formula; symmetry; system; theory; result
Br4In2NaRb; #10; lattice fixed to that of KNaIn2Br4; PBEsol; theoretical minimum direct band gap 1.985 eV
CHfNTi; #109; lattice fixed to that of HfZrCN; r2SCAN; "phonon-limited in-plane resistivity ρab at 300 K 42.70 μΩ-cm; phonon-limited electrical resistivity ρc at 300 K 68.83 μΩ-cm; e-ph coupling constant 0.805; mean free path le of conduction electrons at 300 K 2.707 nm"
Ra2AsI; R-3m; -3% uniaxial strain along [11-20], other dimensions held; r2SCAN; "frequency of the lowest Γ-point optical mode (negative values denote imaginary frequencies) 49.84 cm⁻¹; direction-averaged optical dielectric constant 5.399; zero-frequency electronic refractive index (directional average) 2.324"
HgPb2SnTe4; #160; -; PBEsol; ΔEf -0.25 eV atom⁻¹